Sc2Co3Ga (R-3m), +0.5% uniaxial strain along [1-100]; PET-OMat-S (machine-learned potential) (remark: without LO-TO splitting); top zone-centre optical mode: 333 cm^-1
ordered Al0.25Ga0.75P (P3m1, No. 156); HSE06 hybrid DFT; softest optical mode frequency at q = 0 (negative if unstable): 67.92 cm^-1
RhFeBaP2 (I-4m2, No. 119), -0.5% strain applied along the [001] axis; DFT (PBEsol); softest optical mode frequency at q = 0 (negative if unstable): 91.22 cm^-1
SnZnCu2S3Se (P1, No. 1), +1% strain applied along the [010] axis; evGW@r2SCAN; computed direct gap Eg,dir: 0.601 eV
Mg2PN3 (Cmc21, No. 36), +1% biaxial strain parallel to (100); PET-OMat-S (machine-learned potential); E(ε) − E(0): 1.806 meV/atom; average in-plane stress (tensile positive): 2.658 GPa
AuFeBa2N (P4/mmm, No. 123); r2SCAN+rVV10; net magnetic moment μ: 0.50 Bohr magnetons per atom
TaZr3CN3 (Pmm2); r2SCAN meta-GGA; ΔEf: -1.57 eV/atom
Pt2Ni (I4/mmm, No. 139); PBEsol+DMFT; largest persistent d-electron local moment in the paramagnet: 0.363 μ_B; largest instantaneous d-electron local moment: 1.067 μ_B; quasiparticle mass enhancement: 1.457